First-principles data

Within scalar-relativistic Hartree-Fock, an isolated pair of neutral Na and As atoms (lowest electronic state found, relative to the separate atoms) (remark: not checked against measurements) is found to have an interaction energy at a separation of 0.2 Å of 6961.9 eV, an interaction energy at a separation of 0.25 Å of 4427.4 eV, an interaction energy at a separation of 0.3 Å of 2903.7 eV, an interaction energy at a separation of 0.35 Å of 1971.9 eV, an interaction energy at a separation of 0.4 Å of 1379.8 eV and an interaction energy at a separation of 0.45 Å of 994.1 eV. a free pair of neutral neon and bromine atoms (lowest electronic state found, relative to the separate atoms) was studied in scalar-relativistic ωB97M-V (remark: not checked against measurements), where its interaction energy at a separation of 1.6 Å equals 5.913 eV, its interaction energy at a separation of 1.8 Å equals 2.840 eV, its interaction energy at a separation of 2 Å equals 1.324 eV, its interaction energy at a separation of 2.2 Å equals 0.596 eV, its interaction energy at a separation of 2.4 Å equals 0.253 eV and its interaction energy at a separation of 2.6 Å equals 0.097 eV. a free pair of neutral hydrogen and iridium atoms (lowest electronic state found, relative to the separate atoms) was studied in scalar-relativistic CCSD(T) (remark: not checked against measurements; lacks spin-orbit coupling, which matters here), where its interaction energy at a separation of 1 Å equals 4.756 eV, its interaction energy at a separation of 1.1 Å equals 1.030 eV, its interaction energy at a separation of 1.2 Å equals -1.152 eV and its interaction energy at a separation of 1.3 Å equals -2.359 eV. an isolated pair of neutral C and Si atoms (lowest electronic state found, relative to the separate atoms) was studied in scalar-relativistic ωB97M-V (remark: not checked against measurements), where its interaction energy at a separation of 1.3 Å equals 0.643 eV, its interaction energy at a separation of 1.4 Å equals -1.859 eV and its interaction energy at a separation of 1.5 Å equals -3.425 eV.